Relaxed structures from a DFT study of these cases:
- a 2-atom Bi cluster on bare CoSi2(111), ending in a Si-Co-Si trilayer
- a single Bi adatom on bare CoSi2(111), ending in a Si-Co-Si trilayer
- a 3-atom Bi cluster on bare CoSi2(111), ending in a Si-Co-Si trilayer
- a 4-atom Bi cluster on bare CoSi2(111), ending in a Si-Co-Si trilayer
- a 5-atom Bi cluster on bare CoSi2(111), ending in a Si-Co-Si trilayer
- a 6-atom Bi cluster on bare CoSi2(111), ending in a Si-Co-Si trilayer

They can include metastable forms and reference structures, such as a clean host or a free molecule. Learned potentials proposed many of the starting structures, and made any amorphous part.

A slab (BiCo27Si54), relaxed in r2SCAN+rVV10 with the first 27 atoms held:
82
Lattice="11.2586 0 0 -5.6293 9.7502 0 0 0 26.1" pbc="T T F"
Si 0 0 2
Si 3.753 0 2
Si 7.506 0 2
Si -1.876 3.25 2
Si 1.876 3.25 2
Si 5.629 3.25 2
Si -3.753 6.5 2
Si 0 6.5 2
Si 3.753 6.5 2
Co 0 2.167 2.766
Co 3.753 2.167 2.766
Co 7.506 2.167 2.766
Co -1.876 5.417 2.766
Co 1.876 5.417 2.766
Co 5.629 5.417 2.766
Co -3.753 8.667 2.766
Co 0 8.667 2.766
Co 3.753 8.667 2.766
Si 1.876 1.083 3.532
Si 5.629 1.083 3.532
Si 9.382 1.083 3.532
Si 0 4.333 3.532
Si 3.753 4.333 3.532
Si 7.506 4.333 3.532
Si -1.876 7.584 3.532
Si 1.876 7.584 3.532
Si 5.629 7.584 3.532
Si 0.002 2.165 5.024
Si 3.752 2.165 5.024
Si 7.506 2.15 5.037
Si -1.862 5.424 5.037
Si 1.877 5.415 5.025
Si 5.616 5.424 5.037
Si -3.752 8.668 5.024
Si 0.001 8.666 5.025
Si 3.754 8.666 5.025
Co 1.877 1.083 5.836
Co 7.507 4.333 5.814
Co 1.878 7.583 5.845
Co 5.617 1.073 5.867
Co 9.396 1.073 5.867
Co 0.016 4.326 5.867
Co 3.739 4.325 5.868
Co -1.874 7.599 5.867
Co 5.629 7.599 5.868
Si 1.877 3.251 6.689
Si 5.634 3.251 6.652
Si 9.379 3.252 6.652
Si 0.006 6.503 6.656
Si 3.749 6.503 6.656
Si 7.507 6.495 6.652
Si -1.874 9.749 6.689
Si 1.877 9.743 6.656
Si 5.629 9.749 6.689
Si 1.878 1.083 8.043
Si 7.507 4.332 8.086
Si 1.878 7.582 8.141
Si 5.628 1.07 8.161
Si 9.386 1.07 8.161
Si 0.014 4.336 8.161
Si 3.742 4.336 8.161
Si -1.866 7.591 8.161
Si 5.621 7.591 8.161
Co 5.672 3.273 8.946
Co 9.343 3.273 8.946
Co 0.003 6.5 8.95
Co 7.507 6.451 8.946
Co 1.878 9.748 8.95
Co 3.753 6.5 8.95
Co 0.081 0.045 9.063
Co 3.675 0.045 9.063
Co 1.878 3.158 9.063
Si -0.124 2.238 9.588
Si 3.881 2.239 9.588
Si 7.507 2.157 9.62
Si -1.867 5.42 9.62
Si 1.878 5.425 9.622
Si 5.624 5.42 9.62
Si -3.751 8.52 9.588
Si 0.009 8.661 9.622
Si 3.746 8.661 9.622
Bi 1.879 1.082 11.206

A slab (BiCo27Si54), relaxed in RPBE with the first 27 atoms held:
82
Lattice="11.2586 0 0 -5.6293 9.7502 0 0 0 26.1" pbc="T T F"
Si 0 0 2
Si 3.753 0 2
Si 7.506 0 2
Si -1.876 3.25 2
Si 1.876 3.25 2
Si 5.629 3.25 2
Si -3.753 6.5 2
Si 0 6.5 2
Si 3.753 6.5 2
Co 0 2.167 2.766
Co 3.753 2.167 2.766
Co 7.506 2.167 2.766
Co -1.876 5.417 2.766
Co 1.876 5.417 2.766
Co 5.629 5.417 2.766
Co -3.753 8.667 2.766
Co 0 8.667 2.766
Co 3.753 8.667 2.766
Si 1.876 1.083 3.532
Si 5.629 1.083 3.532
Si 9.382 1.083 3.532
Si 0 4.333 3.532
Si 3.753 4.333 3.532
Si 7.506 4.333 3.532
Si -1.876 7.584 3.532
Si 1.876 7.584 3.532
Si 5.629 7.584 3.532
Si -0.001 2.167 5.055
Si 3.753 2.167 5.055
Si 7.506 2.151 5.067
Si -1.862 5.425 5.066
Si 1.876 5.416 5.056
Si 5.615 5.425 5.067
Si -3.753 8.666 5.055
Si 0 8.667 5.057
Si 3.753 8.667 5.056
Co 1.876 1.083 5.908
Co 5.617 1.076 5.947
Co 9.395 1.076 5.947
Co 0.013 4.326 5.947
Co 3.74 4.326 5.947
Co 7.506 4.333 5.872
Co -1.876 7.598 5.947
Co 1.876 7.583 5.917
Co 5.629 7.598 5.947
Si -0.001 0 6.796
Si 3.753 0 6.796
Si 1.876 3.251 6.796
Si 5.635 3.253 6.769
Si 9.376 3.253 6.769
Si 0.005 6.503 6.776
Si 3.747 6.503 6.776
Si 7.506 6.493 6.77
Si 1.876 9.744 6.776
Si 1.877 1.083 8.161
Si 7.506 4.333 8.169
Si 5.626 1.073 8.285
Si 9.386 1.073 8.285
Si 0.011 4.336 8.285
Si 3.741 4.336 8.285
Si -1.869 7.592 8.285
Si 1.876 7.583 8.256
Si 5.621 7.592 8.285
Co 5.691 3.286 9.117
Co 9.32 3.286 9.117
Co 7.506 6.429 9.117
Co 0.004 6.503 9.123
Co 3.749 6.502 9.123
Co 1.876 9.746 9.123
Co 0.086 0.05 9.24
Co 3.667 0.049 9.24
Co 1.876 3.151 9.24
Si 7.506 2.138 9.844
Si -0.148 2.252 9.793
Si 3.9 2.252 9.793
Si -1.852 5.431 9.844
Si 1.876 5.419 9.823
Si 5.605 5.431 9.844
Si -3.753 8.497 9.793
Si 0.002 8.666 9.823
Si 3.751 8.666 9.822
Bi 1.876 1.083 11.426

A slab (Bi2Co27Si54), relaxed in r2SCAN+rVV10 with the first 27 atoms held:
83
Lattice="11.2586 0 0 -5.6293 9.7502 0 0 0 26.1" pbc="T T F"
Si 0 0 2
Si 3.753 0 2
Si 7.506 0 2
Si -1.876 3.25 2
Si 1.876 3.25 2
Si 5.629 3.25 2
Si -3.753 6.5 2
Si 0 6.5 2
Si 3.753 6.5 2
Co 0 2.167 2.766
Co 3.753 2.167 2.766
Co 7.506 2.167 2.766
Co -1.876 5.417 2.766
Co 1.876 5.417 2.766
Co 5.629 5.417 2.766
Co -3.753 8.667 2.766
Co 0 8.667 2.766
Co 3.753 8.667 2.766
Si 1.876 1.083 3.532
Si 5.629 1.083 3.532
Si 9.382 1.083 3.532
Si 0 4.333 3.532
Si 3.753 4.333 3.532
Si 7.506 4.333 3.532
Si -1.876 7.584 3.532
Si 1.876 7.584 3.532
Si 5.629 7.584 3.532
Si 0.006 2.163 5.048
Si 3.75 2.165 5.038
Si 7.494 2.163 5.047
Si -1.879 5.429 5.047
Si 1.875 5.418 5.04
Si 5.626 5.418 5.04
Si -3.752 8.67 5.038
Si -0.005 8.669 5.038
Si 3.751 8.667 5.04
Co 9.377 1.084 5.836
Co -0.003 4.337 5.836
Co 3.749 4.333 5.838
Co 7.499 4.337 5.837
Co 1.869 7.588 5.838
Co 5.628 7.587 5.838
Co 1.882 1.08 5.86
Co 5.614 1.08 5.859
Co -1.881 7.598 5.859
Si 7.497 0.004 6.626
Si 11.251 0.004 6.625
Si 1.869 3.255 6.625
Si 5.622 3.253 6.626
Si 9.375 3.254 6.617
Si -0.008 6.505 6.626
Si 3.745 6.505 6.612
Si 7.499 6.505 6.626
Si 3.745 0.004 6.662
Si 5.612 1.083 8.149
Si 9.374 1.087 8.125
Si -0.008 4.339 8.125
Si 7.497 4.338 8.126
Si 3.745 4.357 8.12
Si -1.885 7.598 8.149
Si 1.885 7.578 8.12
Si 5.604 7.578 8.121
Si 1.876 1.083 8.15
Co 7.497 0.009 8.926
Co 11.247 0.009 8.925
Co 1.863 3.255 8.925
Co 5.624 3.254 8.927
Co 9.373 3.255 8.914
Co -0.012 6.503 8.926
Co 3.743 6.505 8.917
Co 7.5 6.502 8.927
Co 3.744 0.005 9.016
Si -0.027 2.182 9.57
Si 7.507 2.182 9.568
Si 3.74 2.268 9.573
Si -1.889 5.408 9.568
Si 1.867 5.426 9.575
Si 5.613 5.426 9.576
Si -3.847 8.627 9.573
Si 0.069 8.627 9.575
Si 3.74 8.67 9.575
Bi 3.739 0.008 11.572
Bi 3.74 0.013 14.242

A slab (Bi2Co27Si54), relaxed in r2SCAN+rVV10 with the first 27 atoms held:
83
Lattice="11.2586 0 0 -5.6293 9.7502 0 0 0 26.1" pbc="T T F"
Si 0 0 2
Si 3.753 0 2
Si 7.506 0 2
Si -1.876 3.25 2
Si 1.876 3.25 2
Si 5.629 3.25 2
Si -3.753 6.5 2
Si 0 6.5 2
Si 3.753 6.5 2
Co 0 2.167 2.766
Co 3.753 2.167 2.766
Co 7.506 2.167 2.766
Co -1.876 5.417 2.766
Co 1.876 5.417 2.766
Co 5.629 5.417 2.766
Co -3.753 8.667 2.766
Co 0 8.667 2.766
Co 3.753 8.667 2.766
Si 1.876 1.083 3.532
Si 5.629 1.083 3.532
Si 9.382 1.083 3.532
Si 0 4.333 3.532
Si 3.753 4.333 3.532
Si 7.506 4.333 3.532
Si -1.876 7.584 3.532
Si 1.876 7.584 3.532
Si 5.629 7.584 3.532
Si -0.004 2.169 5.023
Si 3.749 2.178 5.034
Si 7.517 2.171 5.032
Si -1.875 5.405 5.032
Si 1.875 5.415 5.029
Si 5.627 5.418 5.035
Si -3.765 8.665 5.034
Si 0.007 8.662 5.038
Si 3.754 8.669 5.03
Co 9.385 1.087 5.844
Co -0.002 4.329 5.844
Co 1.872 1.086 5.851
Co 5.635 1.092 5.851
Co 3.753 4.339 5.858
Co 7.511 4.331 5.85
Co -1.881 7.574 5.851
Co 1.882 7.58 5.851
Co 5.625 7.58 5.858
Si 3.751 0.001 6.562
Si 5.633 3.257 6.634
Si 7.501 6.494 6.634
Si 11.255 0 6.66
Si -1.869 3.246 6.666
Si 1.875 3.252 6.66
Si 0.012 6.489 6.652
Si 3.757 6.497 6.678
Si 1.892 9.745 6.652
Si 1.858 1.094 8.137
Si 5.671 1.074 8.143
Si 9.378 1.079 8.127
Si 0.001 4.339 8.127
Si 7.519 4.326 8.141
Si -1.848 7.552 8.143
Si 1.883 7.58 8.137
Si 3.737 4.324 8.154
Si 5.629 7.602 8.154
Co -1.852 9.736 8.817
Co 5.635 3.239 8.928
Co -3.741 6.501 8.928
Co 7.525 0 8.961
Co 11.225 0.017 8.97
Co -1.864 3.243 8.976
Co 1.844 3.27 8.969
Co 0.009 6.483 8.961
Co 3.763 6.494 8.992
Si 3.783 2.13 9.577
Si -0.022 2.179 9.643
Si 7.52 2.165 9.596
Si -1.868 5.405 9.596
Si 1.884 5.444 9.621
Si 5.638 5.411 9.56
Si 3.733 8.646 9.621
Si -3.706 8.659 9.577
Si 0.021 8.655 9.556
Bi 0.516 0.041 11.602
Bi 2.1 2.783 11.602

A slab (Bi2Co27Si54, net moment 0.2 μB), relaxed in r2SCAN+rVV10 with the first 27 atoms held:
83
Lattice="11.2586 0 0 -5.6293 9.7502 0 0 0 26.1" pbc="T T F"
Si 0 0 2
Si 3.753 0 2
Si 7.506 0 2
Si -1.876 3.25 2
Si 1.876 3.25 2
Si 5.629 3.25 2
Si -3.753 6.5 2
Si 0 6.5 2
Si 3.753 6.5 2
Co 0 2.167 2.766
Co 3.753 2.167 2.766
Co 7.506 2.167 2.766
Co -1.876 5.417 2.766
Co 1.876 5.417 2.766
Co 5.629 5.417 2.766
Co -3.753 8.667 2.766
Co 0 8.667 2.766
Co 3.753 8.667 2.766
Si 1.876 1.083 3.532
Si 5.629 1.083 3.532
Si 9.382 1.083 3.532
Si 0 4.333 3.532
Si 3.753 4.333 3.532
Si 7.506 4.333 3.532
Si -1.876 7.584 3.532
Si 1.876 7.584 3.532
Si 5.629 7.584 3.532
Si 0.006 2.163 5.036
Si 3.753 2.164 5.029
Si 7.5 2.163 5.036
Si -1.876 5.424 5.036
Si 1.876 5.416 5.029
Si 5.63 5.417 5.029
Si -3.751 8.668 5.029
Si -0.002 8.668 5.029
Si 3.753 8.667 5.029
Co 9.382 1.082 5.844
Co 0.001 4.334 5.843
Co 3.753 4.331 5.847
Co 7.504 4.334 5.844
Co 1.875 7.585 5.847
Co 5.631 7.584 5.847
Co 1.885 1.078 5.867
Co 5.621 1.078 5.867
Co -1.876 7.593 5.867
Si 3.753 6.5 6.65
Si -0.001 0 6.661
Si 3.753 0 6.685
Si 7.507 0 6.661
Si -1.877 3.25 6.657
Si 1.876 3.251 6.661
Si 5.63 3.251 6.661
Si -3.753 6.499 6.661
Si 0 6.499 6.661
Si 9.382 1.085 8.137
Si -0.001 4.333 8.137
Si 7.507 4.333 8.137
Si 3.753 4.354 8.133
Si 1.894 7.573 8.133
Si 5.611 7.573 8.133
Si 1.88 1.081 8.16
Si 5.625 1.081 8.16
Si -1.877 7.588 8.16
Co -0.003 0.004 8.955
Co 3.753 0 9.024
Co 7.508 0.004 8.955
Co -1.877 3.25 8.951
Co 1.871 3.25 8.955
Co 5.634 3.25 8.955
Co -3.751 6.496 8.955
Co -0.003 6.496 8.955
Co 3.753 6.5 8.951
Si -0.015 2.175 9.617
Si 7.521 2.175 9.617
Si 3.753 2.263 9.611
Si -1.877 5.399 9.617
Si 1.88 5.419 9.624
Si 5.626 5.419 9.624
Si -3.837 8.619 9.611
Si 0.083 8.619 9.611
Si 3.753 8.663 9.624
Bi 3.752 0 11.589
Bi 3.753 0.004 14.272

A slab (Bi2Co27Si54), relaxed in RPBE with the first 27 atoms held:
83
Lattice="11.2586 0 0 -5.6293 9.7502 0 0 0 26.1" pbc="T T F"
Si 0 0 2
Si 3.753 0 2
Si 7.506 0 2
Si -1.876 3.25 2
Si 1.876 3.25 2
Si 5.629 3.25 2
Si -3.753 6.5 2
Si 0 6.5 2
Si 3.753 6.5 2
Co 0 2.167 2.766
Co 3.753 2.167 2.766
Co 7.506 2.167 2.766
Co -1.876 5.417 2.766
Co 1.876 5.417 2.766
Co 5.629 5.417 2.766
Co -3.753 8.667 2.766
Co 0 8.667 2.766
Co 3.753 8.667 2.766
Si 1.876 1.083 3.532
Si 5.629 1.083 3.532
Si 9.382 1.083 3.532
Si 0 4.333 3.532
Si 3.753 4.333 3.532
Si 7.506 4.333 3.532
Si -1.876 7.584 3.532
Si 1.876 7.584 3.532
Si 5.629 7.584 3.532
Si -0.005 2.17 5.052
Si 3.75 2.175 5.071
Si 7.522 2.173 5.056
Si -1.874 5.4 5.056
Si 1.876 5.416 5.058
Si 5.629 5.417 5.066
Si -3.762 8.664 5.071
Si 0.007 8.663 5.066
Si 3.753 8.667 5.058
Co 1.866 1.089 5.934
Co 5.643 1.094 5.915
Co 9.387 1.083 5.92
Co 0.003 4.329 5.92
Co 3.751 4.339 5.938
Co 7.512 4.33 5.92
Co -1.879 7.566 5.915
Co 1.883 7.579 5.928
Co 5.623 7.582 5.938
Si -1.874 9.749 6.685
Si -1.871 3.247 6.782
Si 1.878 3.252 6.788
Si 5.633 3.257 6.762
Si 0.012 6.49 6.771
Si 3.761 6.495 6.804
Si 7.501 6.493 6.763
Si 1.891 9.745 6.771
Si 5.628 9.748 6.788
Si 5.671 1.073 8.246
Si 9.376 1.081 8.244
Si -0.001 4.34 8.244
Si -1.847 7.553 8.246
Si 1.859 1.093 8.278
Si 3.738 4.321 8.283
Si 7.514 4.329 8.256
Si 1.88 7.581 8.255
Si 5.632 7.603 8.283
Co -1.847 9.733 8.981
Co 7.528 0.001 9.133
Co -1.866 3.244 9.138
Co 5.631 3.235 9.106
Co -3.739 6.506 9.106
Co 0.01 6.48 9.133
Co 11.219 0.02 9.155
Co 1.84 3.274 9.155
Co 3.763 6.494 9.161
Si 3.785 2.116 9.809
Si 7.514 2.169 9.816
Si -1.874 5.408 9.816
Si 5.644 5.408 9.786
Si 1.887 5.455 9.846
Si 3.725 8.639 9.846
Si -3.693 8.664 9.809
Si 0.019 8.656 9.769
Si -0.035 2.187 9.872
Bi 0.465 0.044 11.853
Bi 2.071 2.823 11.853

A slab (Bi2Co27Si54), relaxed in RPBE with the first 27 atoms held:
83
Lattice="11.2586 0 0 -5.6293 9.7502 0 0 0 26.1" pbc="T T F"
Si 0 0 2
Si 3.753 0 2
Si 7.506 0 2
Si -1.876 3.25 2
Si 1.876 3.25 2
Si 5.629 3.25 2
Si -3.753 6.5 2
Si 0 6.5 2
Si 3.753 6.5 2
Co 0 2.167 2.766
Co 3.753 2.167 2.766
Co 7.506 2.167 2.766
Co -1.876 5.417 2.766
Co 1.876 5.417 2.766
Co 5.629 5.417 2.766
Co -3.753 8.667 2.766
Co 0 8.667 2.766
Co 3.753 8.667 2.766
Si 1.876 1.083 3.532
Si 5.629 1.083 3.532
Si 9.382 1.083 3.532
Si 0 4.333 3.532
Si 3.753 4.333 3.532
Si 7.506 4.333 3.532
Si -1.876 7.584 3.532
Si 1.876 7.584 3.532
Si 5.629 7.584 3.532
Si 0.009 2.162 5.066
Si 3.753 2.164 5.06
Si 7.497 2.162 5.066
Si -1.876 5.427 5.066
Si 1.875 5.416 5.059
Si 5.631 5.416 5.059
Si -3.751 8.668 5.06
Si -0.002 8.668 5.06
Si 3.753 8.668 5.059
Co 1.888 1.076 5.946
Co 5.617 1.076 5.946
Co 9.382 1.084 5.914
Co 0 4.333 5.914
Co 3.753 4.331 5.92
Co 7.506 4.333 5.914
Co -1.876 7.597 5.946
Co 1.875 7.585 5.92
Co 5.631 7.584 5.92
Si -0.002 0.001 6.778
Si 3.753 0 6.815
Si 7.507 0.001 6.778
Si -1.877 3.25 6.776
Si 1.875 3.251 6.778
Si 5.631 3.251 6.778
Si -3.753 6.498 6.778
Si 0 6.498 6.778
Si 3.753 6.5 6.766
Si 3.753 4.353 8.249
Si 1.893 7.574 8.249
Si 5.612 7.574 8.249
Si 1.884 1.079 8.287
Si 5.622 1.079 8.287
Si 9.382 1.086 8.25
Si -0.003 4.332 8.25
Si 7.508 4.332 8.25
Si -1.876 7.592 8.287
Co 7.511 0.007 9.123
Co 11.253 0.007 9.122
Co -1.877 3.25 9.125
Co 1.868 3.251 9.123
Co 5.638 3.251 9.122
Co -0.003 6.492 9.123
Co 3.753 6.5 9.123
Co 7.509 6.492 9.123
Co 3.753 0 9.237
Si -0.017 2.176 9.828
Si 7.522 2.176 9.828
Si 3.753 2.277 9.825
Si -1.877 5.398 9.828
Si 1.879 5.418 9.832
Si 5.627 5.418 9.832
Si -3.849 8.611 9.825
Si 0.096 8.611 9.825
Si 3.753 8.664 9.832
Bi 3.752 0 11.866
Bi 3.754 0.003 14.586

A slab (Bi3Co27Si54), relaxed in r2SCAN+rVV10 with the first 27 atoms held:
84
Lattice="11.2586 0 0 -5.6293 9.7502 0 0 0 26.1" pbc="T T F"
Si 0 0 2
Si 3.753 0 2
Si 7.506 0 2
Si -1.876 3.25 2
Si 1.876 3.25 2
Si 5.629 3.25 2
Si -3.753 6.5 2
Si 0 6.5 2
Si 3.753 6.5 2
Co 0 2.167 2.766
Co 3.753 2.167 2.766
Co 7.506 2.167 2.766
Co -1.876 5.417 2.766
Co 1.876 5.417 2.766
Co 5.629 5.417 2.766
Co -3.753 8.667 2.766
Co 0 8.667 2.766
Co 3.753 8.667 2.766
Si 1.876 1.083 3.532
Si 5.629 1.083 3.532
Si 9.382 1.083 3.532
Si 0 4.333 3.532
Si 3.753 4.333 3.532
Si 7.506 4.333 3.532
Si -1.876 7.584 3.532
Si 1.876 7.584 3.532
Si 5.629 7.584 3.532
Si -0.003 2.169 5.035
Si 3.769 2.164 5.041
Si 7.511 2.164 5.029
Si -1.885 5.413 5.034
Si 5.64 5.404 5.041
Si -3.746 8.663 5.037
Si -0.001 8.676 5.035
Si 3.749 8.668 5.035
Si 1.851 5.431 5.051
Co 1.883 1.088 5.833
Co 9.378 1.086 5.84
Co 3.739 4.341 5.821
Co -1.872 7.581 5.829
Co 5.628 7.575 5.833
Co 5.646 1.085 5.863
Co -0.03 4.329 5.869
Co 7.513 4.318 5.863
Co 1.865 7.612 5.869
Si 1.862 3.258 6.604
Si 5.614 3.259 6.624
Si -3.748 6.501 6.609
Si -0.01 6.505 6.636
Si 3.739 6.509 6.604
Si -5.627 9.749 6.583
Si -1.875 9.745 6.609
Si 7.503 0.017 6.671
Si 9.366 3.244 6.671
Si 1.888 1.066 8.106
Si 5.62 1.085 8.147
Si 9.411 1.067 8.075
Si 7.499 4.341 8.147
Si 3.72 4.352 8.085
Si -1.876 7.583 8.113
Si 5.65 7.582 8.106
Si -0.043 4.327 8.16
Si 1.86 7.623 8.16
Co 1.869 3.261 8.9
Co 5.56 3.29 8.94
Co -3.741 6.493 8.91
Co -0.013 6.507 8.936
Co 3.74 6.501 8.9
Co -5.613 9.741 8.882
Co -1.864 9.743 8.909
Co 7.549 0.063 9.059
Co 9.35 3.181 9.059
Si 3.69 2.125 9.545
Si 0.05 2.152 9.528
Si 7.365 2.248 9.502
Si 1.851 5.431 9.538
Si 5.634 5.492 9.545
Si 3.791 8.631 9.528
Si -1.882 5.429 9.586
Si -3.74 8.659 9.561
Si -0.014 8.666 9.586
Bi 8.996 1.305 11.398
Bi 4.805 3.724 11.587
Bi 6.897 2.509 13.192

A slab (Bi3Co27Si54), relaxed in r2SCAN+rVV10 with the first 27 atoms held:
84
Lattice="11.2586 0 0 -5.6293 9.7502 0 0 0 26.1" pbc="T T F"
Si 0 0 2
Si 3.753 0 2
Si 7.506 0 2
Si -1.876 3.25 2
Si 1.876 3.25 2
Si 5.629 3.25 2
Si -3.753 6.5 2
Si 0 6.5 2
Si 3.753 6.5 2
Co 0 2.167 2.766
Co 3.753 2.167 2.766
Co 7.506 2.167 2.766
Co -1.876 5.417 2.766
Co 1.876 5.417 2.766
Co 5.629 5.417 2.766
Co -3.753 8.667 2.766
Co 0 8.667 2.766
Co 3.753 8.667 2.766
Si 1.876 1.083 3.532
Si 5.629 1.083 3.532
Si 9.382 1.083 3.532
Si 0 4.333 3.532
Si 3.753 4.333 3.532
Si 7.506 4.333 3.532
Si -1.876 7.584 3.532
Si 1.876 7.584 3.532
Si 5.629 7.584 3.532
Si 0.001 2.154 5.036
Si 3.76 2.162 5.029
Si 7.501 2.162 5.029
Si -1.885 5.422 5.036
Si 1.888 5.422 5.036
Si 5.63 5.418 5.023
Si -3.754 8.665 5.023
Si 0.001 8.673 5.029
Si 3.756 8.665 5.023
Co 0.001 4.333 5.831
Co 5.63 7.583 5.836
Co 1.887 1.077 5.854
Co 5.63 1.083 5.878
Co 9.373 1.076 5.854
Co 3.763 4.327 5.854
Co 7.497 4.327 5.853
Co -1.876 7.594 5.854
Co 1.878 7.594 5.854
Si -1.877 3.249 6.645
Si 1.878 3.249 6.645
Si 0.001 6.5 6.645
Si 3.757 0.002 6.691
Si 7.502 0.002 6.691
Si 5.63 3.245 6.691
Si 3.757 6.501 6.656
Si 7.503 6.502 6.656
Si 5.63 9.746 6.657
Si 1.87 1.066 8.139
Si 9.391 1.067 8.139
Si 0.002 4.332 8.122
Si 3.764 4.347 8.139
Si 7.497 4.347 8.139
Si -1.892 7.583 8.139
Si 1.895 7.583 8.139
Si 5.631 7.582 8.117
Si 5.631 1.082 8.165
Co -1.871 3.251 8.937
Co 1.875 3.251 8.937
Co 0.001 6.495 8.937
Co 5.631 3.259 9.028
Co -3.752 6.499 8.959
Co 3.755 6.499 8.96
Co -5.628 9.748 8.96
Co -1.884 9.744 9.029
Co 1.887 9.744 9.029
Si 0.001 2.166 9.593
Si 3.706 2.193 9.607
Si 7.556 2.194 9.607
Si -1.875 5.416 9.594
Si 1.877 5.416 9.593
Si 5.631 5.471 9.616
Si -3.799 8.638 9.616
Si 0.002 8.61 9.607
Si 3.802 8.638 9.616
Bi 4.028 0.157 11.667
Bi 7.232 0.158 11.668
Bi 5.631 2.933 11.667

A slab (Bi3Co27Si54, net moment 1.1 μB), relaxed in r2SCAN+rVV10 with the first 27 atoms held:
84
Lattice="11.2586 0 0 -5.6293 9.7502 0 0 0 26.1" pbc="T T F"
Si 0 0 2
Si 3.753 0 2
Si 7.506 0 2
Si -1.876 3.25 2
Si 1.876 3.25 2
Si 5.629 3.25 2
Si -3.753 6.5 2
Si 0 6.5 2
Si 3.753 6.5 2
Co 0 2.167 2.766
Co 3.753 2.167 2.766
Co 7.506 2.167 2.766
Co -1.876 5.417 2.766
Co 1.876 5.417 2.766
Co 5.629 5.417 2.766
Co -3.753 8.667 2.766
Co 0 8.667 2.766
Co 3.753 8.667 2.766
Si 1.876 1.083 3.532
Si 5.629 1.083 3.532
Si 9.382 1.083 3.532
Si 0 4.333 3.532
Si 3.753 4.333 3.532
Si 7.506 4.333 3.532
Si -1.876 7.584 3.532
Si 1.876 7.584 3.532
Si 5.629 7.584 3.532
Si -0.002 2.169 5.029
Si 3.769 2.164 5.03
Si 7.51 2.164 5.022
Si -1.882 5.414 5.023
Si 1.853 5.43 5.04
Si 5.639 5.404 5.03
Si -3.745 8.662 5.029
Si 0 8.674 5.024
Si 3.75 8.667 5.029
Co 1.886 1.088 5.845
Co 3.743 4.339 5.827
Co -1.869 7.579 5.837
Co 5.631 7.572 5.845
Co 5.647 1.081 5.87
Co 9.383 1.083 5.853
Co -0.025 4.329 5.876
Co 7.517 4.32 5.87
Co 1.868 7.607 5.876
Si 1.868 3.255 6.632
Si 5.62 3.256 6.649
Si -3.742 6.501 6.641
Si 3.745 6.505 6.633
Si -5.62 9.745 6.624
Si -1.872 9.741 6.641
Si 7.507 0.009 6.697
Si 9.375 3.244 6.697
Si -0.005 6.503 6.671
Si 1.888 1.061 8.124
Si 9.409 1.067 8.095
Si 3.724 4.35 8.09
Si -1.875 7.583 8.122
Si 5.654 7.584 8.124
Si 5.612 1.078 8.155
Si -0.037 4.332 8.172
Si 7.502 4.35 8.155
Si 1.859 7.616 8.172
Co 1.879 3.258 8.925
Co -3.736 6.498 8.94
Co 3.748 6.494 8.926
Co -5.616 9.742 8.926
Co -1.866 9.736 8.94
Co 5.566 3.286 8.958
Co -0.015 6.508 8.97
Co 7.545 0.049 9.071
Co 9.359 3.191 9.071
Si 7.384 2.237 9.483
Si 3.706 2.116 9.579
Si 0.055 2.154 9.559
Si -1.875 5.433 9.63
Si 1.852 5.431 9.565
Si 5.65 5.483 9.579
Si 3.792 8.626 9.559
Si -3.734 8.656 9.609
Si -0.014 8.658 9.63
Bi 8.951 1.331 11.432
Bi 4.743 3.76 11.58
Bi 6.855 2.53 13.281

A slab (Bi3Co27Si54), relaxed in RPBE with the first 27 atoms held:
84
Lattice="11.2586 0 0 -5.6293 9.7502 0 0 0 26.1" pbc="T T F"
Si 0 0 2
Si 3.753 0 2
Si 7.506 0 2
Si -1.876 3.25 2
Si 1.876 3.25 2
Si 5.629 3.25 2
Si -3.753 6.5 2
Si 0 6.5 2
Si 3.753 6.5 2
Co 0 2.167 2.766
Co 3.753 2.167 2.766
Co 7.506 2.167 2.766
Co -1.876 5.417 2.766
Co 1.876 5.417 2.766
Co 5.629 5.417 2.766
Co -3.753 8.667 2.766
Co 0 8.667 2.766
Co 3.753 8.667 2.766
Si 1.876 1.083 3.532
Si 5.629 1.083 3.532
Si 9.382 1.083 3.532
Si 0 4.333 3.532
Si 3.753 4.333 3.532
Si 7.506 4.333 3.532
Si -1.876 7.584 3.532
Si 1.876 7.584 3.532
Si 5.629 7.584 3.532
Si 0 2.157 5.066
Si 3.759 2.163 5.063
Si 7.5 2.163 5.063
Si -1.884 5.421 5.066
Si 1.885 5.421 5.066
Si 5.63 5.419 5.052
Si -3.755 8.665 5.052
Si 0 8.674 5.063
Si 3.755 8.665 5.052
Co 1.888 1.075 5.927
Co 9.37 1.075 5.928
Co 0 4.333 5.899
Co 3.766 4.327 5.927
Co 7.493 4.327 5.927
Co -1.877 7.597 5.927
Co 1.878 7.598 5.928
Co 5.629 7.583 5.908
Co 5.629 1.083 5.97
Si 0 0 6.762
Si 3.756 0.002 6.81
Si 7.502 0.002 6.81
Si 5.629 3.246 6.81
Si -1.875 3.251 6.767
Si 1.875 3.251 6.767
Si -3.753 6.5 6.762
Si 0 6.498 6.767
Si 3.752 6.5 6.762
Si 0 4.333 8.233
Si 5.629 7.583 8.229
Si 1.871 1.074 8.255
Si 5.629 1.083 8.313
Si 9.388 1.074 8.255
Si 3.758 4.343 8.255
Si 7.501 4.343 8.255
Si -1.887 7.583 8.255
Si 1.887 7.583 8.255
Co 0 0.006 9.116
Co -1.87 3.254 9.109
Co 1.87 3.253 9.109
Co -3.748 6.497 9.116
Co 0 6.492 9.11
Co 3.748 6.497 9.116
Co 5.63 3.263 9.21
Co -1.888 9.743 9.21
Co 1.888 9.743 9.21
Si 0 2.175 9.812
Si 3.696 2.199 9.823
Si 7.563 2.199 9.823
Si -1.869 5.412 9.812
Si 1.869 5.412 9.812
Si 5.629 5.481 9.801
Si -3.808 8.635 9.802
Si 0 8.601 9.823
Si 3.808 8.635 9.802
Bi 4.003 0.144 11.91
Bi 7.256 0.144 11.91
Bi 5.63 2.961 11.91
